Computed values

B$_3$CrO$_6$ (Fdd2, orthorhombic)
functional: PBE
E$_f$: -2.15 eV/atom

LuO$_4$Tl$_2$Y (P3m1, trigonal)
functional: r²SCAN
density: 8.86 g/cm3
E$_{compound}$ − E$_{competing}$ phases: 42 meV atom⁻¹
cohesive energy E$_c$: 5.62 eV/atom

Rb2MnF4 (I4/mmm)
functional: r2SCAN+rVV10
highest magnetic moment on any atom: 4.20 μB
μ_0M_s: 0.00 T
ferromagnetic stabilization energy relative to the lowest competing magnetic order: -35.9 meV per magnetic atom

Al$_2$Ru (I4/mmm, tetragonal)
functional: r²SCAN
density: 6.26 g/cm3
E$_{compound}$ − E$_{competing}$ phases: 20 meV atom⁻¹
cohesive energy E$_c$: 5.24 eV/atom
electronic density of states at the Fermi level N(E$_F$): 0.04 per eV per atom
observed: Al2Ru (Fddd): density = 6.206 g/cm³ (X-ray)

BaO$_3$Rh (Pnma, orthorhombic), spin polarization neglected
functional: PBE
density: 6.38 g/cm3
cohesive energy E$_c$: 5.06 eV/atom
electronic density of states at the Fermi level N(E$_F$): 0.73 per eV per atom

Bi$_2$Pb$_3$Se$_4$Te$_2$ (R-3m, rhombohedral)
functional: HSE06
computed band gap E$_g$: 0.74 eV

CoMn$_3$O$_8$Tl (Cm, monoclinic)
functional: r2SCAN+rVV10
magnetic moment: 0.00 μB per atom

K$_2$O (Fd-3m, cubic)
functional: HSE06
computed minimum direct band gap: 1.13 eV
density: 0.81 g/cm3
E$_{compound}$ − E$_{competing}$ phases: 229 meV atom⁻¹
observed: K2O (CaF2 type, Fm-3m): density = 2.32 g/cm³